Ge3Si8P in Cm, no. 8, two widely spaced dopants | MACE-MPA-0 (machine-learned potential) (remark: doubtful: the cells may differ in a second way, such as a distortion that only some of them made, so their differences needn't come from the stated change) | interaction energy of the pair (negative for attraction) -0.088 eV